Computed values

With BEEF-vdW, we obtain for LaCdIn5 (P4/mmm, no. 123) (remark: doubtful) a density of states within about 0.2 eV of the Fermi energy of 0.439 states/eV per atom.